DFT results

With r²SCAN+D3(BJ), we obtain for As2S3 [Pnma, No. 62] (in the Sb2S3 lattice) (remark: without LO-TO splitting) a highest optical phonon frequency at Γ of 399 cm⁻¹. Calculations on MnIr3 intermetallic [P2/m, No. 10] with GGA-PBEsol yield a DOS within ~0.4 eV of EF of 1.050 states/eV per atom, a highest Γ-point phonon frequency of the simulation cell of 258.2 cm⁻¹ and a max. atomic spin moment ms of 2.554 μB. With PET-OMat-S (machine-learned potential), we obtain for TiFeCuIn [F-43m] (remark: not the ground state) a V/N of 15.1 A^3/atom. With GGA-PBEsol, we obtain for VNi5 intermetallic [C2/m, No. 12] a lowest zone-center optical phonon frequency (negative if imaginary) of 183.1 cm⁻¹. With HSE, we obtain for chalcopyrite CuBSe2 [I-42d] (-3% uniaxial strain along [001]) a theoretical minimum direct band gap of 2.214 eV, an elastic strain energy of 3.906 meV per atom and a uniaxial stress σ (positive in tension) of -2.321 GPa. Calculations on wurtzite ZnSe ((10-10) in-plane biaxial strain of -3%) with r²SCAN yield an elastic strain energy of 15.61 meV per atom and an avg. in-plane stress (+ = tension) of -3.728 GPa. With LAK, we obtain for TiPtRu2 intermetallic [P4/mmm, No. 123] a DOS within ~0.2 eV of EF of 1.019 states/eV per atom and an average Fermi velocity of 4.143 10⁵ m/s. With r²SCAN+rVV10, we obtain for Al5P3BiSb [R3m, No. 160] (shear strain of +1.8% between the [1-100] and [0001] directions) a DOS within ~0.2 eV of EF of 0.053 states/eV per atom. With PET-OMat-S (machine-learned potential), we obtain for Mo2Si3C5 [R3m, No. 160] (+2% equibiaxial strain in (0001), other strain components zero) (remark: without LO-TO splitting) a highest optical phonon frequency at Γ of 788 cm⁻¹. Calculations on RhAl5 [P-62m] with MS1 yield a DOS within ~0.2 eV of EF of 0.543 states/eV per atom. Calculations on potassium barium tin iodide (K2BaSnI6) [R3, No. 146] with HSE yield a theoretical energy gap of 3.62 eV. With r²SCAN, we obtain for ScInN2 [P4mm] an effective mass of electrons of 0.35 m₀. Calculations on Mg2SeTe [R-3m] with r²SCAN+D3(BJ) yield a V/N of 22.9 A^3/atom. With Stillinger-Weber (force field), we obtain for HgZn3Se2Te2 [R3m] a lowest zone-center optical phonon frequency (negative if imaginary) of 37.40 cm⁻¹. Calculations on Cd2Hg2SSeTe2 [Amm2, No. 38] with PET-OMAD-S (machine-learned potential) yield a transverse sound velocity vt of the polycrystalline aggregate of 1.381 km s⁻¹ and an elastic-constant Debye temperature TD of 148.5 K. With LDA+SOC, we obtain for sodium lithium zirconium selenide (NaLi3ZrSe4) [P-43m, No. 215] an effective mass of electrons of 1.03 m₀. With r²SCAN, we obtain for Sr2ZnTe2F2 [P-4m2, No. 115] a V/N of 24.0 A^3/atom. Calculations on Co4Sb3AsS4 [P1, No. 1] with HSE yield a theoretical energy gap of 1.42 eV. With r²SCAN, we obtain for Cs2KRbAu4Se4 [Imm2] (-1% uniaxial strain along [100]) a V/N of 34.2 A^3/atom. Calculations on Sn2InN [R-3m] with r²SCAN+SOC yield an E_f of 0.35 eV/atom. Calculations on hafnium molybdenum sulfide (HfMoS4) [R3m, No. 160] with rVV10 yield a C33 of 50.39 GPa, a C44 of 10.13 GPa and a νH of 0.283. Calculations on CuAgGa2S2Se2 [P1] (on the lattice of CuAgIn2S2Se2) with GGA-PBEsol (remark: without LO-TO splitting) yield a highest optical phonon frequency at Γ of 270 cm⁻¹. With MACE-MPA-0 (machine-learned potential), we obtain for In2Ga3P2As3 [Imm2, No. 44] an E_f of -0.30 eV/atom. With PET-OMat-S (machine-learned potential), we obtain for Fe2Mn2Al intermetallic [R-3m, No. 166] a bulk modulus of 151 GPa. With DFT-LDA, we obtain for CdHg3Tl4Cl4 [I-42m] (remark: doubtful: it includes the strain energy of another functional's geometry) a formation energy referenced to the P4/nmm phases of HgTlCl and CdTlCl of -11.35 meV per atom. With HSE06+BSE, we obtain for AuSbO4 [I-4, No. 82] a ground-state direct-exciton binding energy of 1.638 eV and an EX (lowest bright state) of 3.030 eV. Calculations on nickel germanide (Ni7Ge) [Fm-3m, No. 225] with MS-B86bl yield a DOS within ~0.2 eV of EF of 0.760 states/eV per atom, a DOS spin polarization near EF of -49.40 % and a max. atomic spin moment ms of 0.770 μB. Calculations on TaMoPt6 intermetallic [P-6m2, No. 187] with MS1 yield a theoretical energy gap of 0.00 eV. With r²SCAN, we obtain for ZrRh2Cu intermetallic [P4/mmm, No. 123] a V/N of 14.8 A^3/atom. With HSE, we obtain for Pb5CdSe3Te3 [P3m1] a theoretical energy gap of 0.98 eV. Calculations on Li6AsP [P-6m2] with HSEsol yield a theoretical energy gap of 1.16 eV. With rMS-RPBEl, we obtain for zinc-blende GaN [F-43m] (-3% biaxial strain in the (110) plane) a theoretical minimum direct band gap of 1.810 eV. As measured, unstrained GaN (zincblende, F-43m) has a band gap of 3.3 eV (low temperature).